Calculated properties

We ran r²SCAN on cubic NpRh₃ (space group Pm3̄m) and found that its formation energy is -0.6 eV/atom.